Calculated properties

interstitial-type O defect near the boundary of non-crystalline Al₂O₃ on non-crystalline In₃GaZn₂O₈ (3.6 Å into the amorphous Al2O3 from interface 1, bonded to 1 Al + 1 In + 1 O at charge +1, bonded to 3 Al at charge -2) was studied in HSE (remark: one site in one model; a metastable level; not converged with the cell's size; this method missed its lab check; includes rebonding), where its configuration-coordinate difference ΔQ between the 0 and -1 charge states equals 8.2 amu^½ Å.
A substitutional Pt atom paired with a substitutional Te atom (Pt_Si–Te_Si) in Si (M_tot = 0 μ_B at q = +2, M_tot = 1 μ_B at q = +1) was studied in HISS, where its configuration-coordinate difference ΔQ between the q = +2 and q = +1 equilibrium geometries equals 2.00 amu^½ Å and its maximum ionic displacement between the +2 and +1 charge states equals 0.11 Å.
Within HSE, V_O near the interfaces of a HfO₂/SiO₂ bilayer on Si(110) (1.9 Å past interface 1, in the a-SiO₂ film covering the top (110) face of Si, site's bonded neighbours: 2 Si) (remark: one site in one model; one charge is only metastable; the defect moves or rebonds away from this site; not converged with the cell's size; this method missed its lab check; includes rebonding) is found to have a configuration-coordinate difference ΔQ between the +2 and 0 charge states of 24.7 amu^½ Å.
A Mg dopant on a Hf site paired with interstitial H (Mg_Hf–Hᵢ) in ordered Hf₀.₅Zr₀.₅O₂ (Pc) (total magnetic moment 1 μB for q = 0 and 0 μB for q = -1, metastable configuration at q = 0) was studied in DD-r²SCAN (remark: one charge is never the lowest (negative U)), where its configuration-coordinate difference ΔQ between the q = 0 and q = -1 equilibrium geometries equals 3.97 amu^½ Å and its maximum ionic displacement between the 0 and -1 charge states equals 0.58 Å.
Within r²SCAN, a Sn dopant on an Y site (Sn_Y) in cubic Y₂O₃ (at the Y site with 6 O neighbors (average distance 2.28 Å), spin moment 0 μB in the -1 charge state and 1 μB in the -2 charge state) (remark: one charge is never the lowest (negative U)) is found to have a configuration-coordinate difference ΔQ between the q = -1 and q = -2 equilibrium geometries of 5.02 amu^½ Å and a maximum ionic displacement between the -1 and -2 charge states of 0.36 Å.
Within DD-r²SCAN, a Hf dopant on a Ge site (Hf_Ge) in α-quartz GeO₂ (P3₁21) (M_tot = 1 μ_B at q = +1, M_tot = 0 μ_B at q = 0) is found to have a configuration-coordinate difference ΔQ between the q = +1 and q = 0 equilibrium geometries of 3.35 amu^½ Å and a maximum ionic displacement between the +1 and 0 charge states of 0.20 Å.
A Li dopant on a Ga site paired with a Sc dopant on a Ga site (Li_Ga–Sc_Ga) in GaN (M_tot = 3 μ_B at q = +1, M_tot = 2 μ_B at q = 0) was studied in HISS (remark: the same atoms are lower as another defect; the spin is unsure), where its configuration-coordinate difference ΔQ between the q = +1 and q = 0 equilibrium geometries equals 2.01 amu^½ Å and its maximum ionic displacement between the +1 and 0 charge states equals 0.19 Å.
A Ga antisite on the Sb site (Ga_Sb) in GaSb (M_tot = 0 μ_B at q = 0, M_tot = 1 μ_B at q = -1) was studied in HSE (remark: the spin is unsure; depends on the cell's size), where its configuration-coordinate difference ΔQ between the q = 0 and q = -1 equilibrium geometries equals 1.04 amu^½ Å and its maximum ionic displacement between the 0 and -1 charge states equals 0.04 Å.